Computed values

Calculations on F(i) in hexagonal tantalum nitride TaN (P-62m, no. 189) (at 1 bar F2, assuming no compound formation) with r²SCAN+rVV10 on rescaled r²SCAN geometries (remark: not checked against measurements; beyond the dilute limit, so only a formal value) yield a log₁₀ c_eq (dissolved F atoms per host atom, T = 100 °C) of 11.4, a log₁₀ c_eq (dissolved F atoms per host atom, T = 400 °C) of 4.1 and a log₁₀ c_eq (dissolved F atoms per host atom, T = 800 °C) of 0.7.
With rev-vdW-DF2, we obtain for atomic O adsorbed on Si-terminated NiSi2(111) (remark: this method missed its lab check) a formation energy relative to H2O(g) and H2(g) of -0.07 eV.
Calculations on a nearest-neighbor Al(Si)–N(O) pair in alpha-quartz SiO2 (P3221, no. 154) (charge +1, spin 1/2, about C1 symmetry, nucleus: Al with 3 O at 1.66 to 1.95 Å and 1 N at 1.92 Å, part of the defect, 1.92 Å from the atom with the most spin) with r²SCAN on HSE06 geometries (remark: the isotropic part lacks core polarization) yield a ²⁷Al Fermi contact coupling A_iso of -28.9 MHz and a ²⁷Al anisotropic hyperfine constant b (A∥ = a + 2b) of 1.32 MHz.
With one-shot HSE06 on r²SCAN+rVV10 orbitals and geometries, we obtain for a free-standing HfO2 slab (parent phase: monoclinic P21/c, orientation: (011), cation layers: 8) (H2O uptake: 5 per 37 Å² per face) (remark: the same calculation in r2SCAN+rVV10 missed its lab check) a surface energy per unit area (mean of both faces, relative to the crystal and free H2O at 0 K) of -0.6 J/m^2 and an adsorption energy per H2O relative to the bare film (negative if favorable) of -1.036 eV.